Simulation summary

crystal & system & theory & maximum Br-Si-F angle [deg] & smallest angle between Si–Br and Si–I bonds at the same Si atom [deg] & maximum Br-Si-I angle [deg] & F–Si–I interatomic angle [deg] \\
\hline
gaseous SiFBr2I⁻ & doublet, anion of: dibromofluoroiodosilane & ωB97X-D3(BJ) & 102 & 103 & 150 & 95 \\